First-principles data

* fluorinated monoclinic HfO2(-111), with 18.3 F per nm², surface Hf atom (bonded to 4 F and 4 O; 2.2 Å below the adsorbate-free surface's top heavy atom) beside intact adsorbed PH3, coverage 0.76 per nm²: HSE06 ΔSCF on r2SCAN+rVV10 geometries (remark: its lab check passed, but had no case like this; the surface is metastable, as it has a lower form; a bond of the surface opens; less sure for a transition metal in a compound) XPS chemical shift of Hf 4f7/2 from the substrate component 1.04 eV
* the reaction Zr(CH3O)(CH3)* → Zr(CH3O)* + CH3* on Si-terminated ZrSi2(021) (axes c < a < b): rev-vdW-DF2 Zr-C separation at the saddle point for the dissociating bond 3.20 Å, imaginary frequency of the transition state (magnitude, rigid slab) 66 1/cm, net Bader charge of the adsorbate at the transition state 0.31 e, zero-point energy contribution to the forward activation barrier 0.03 eV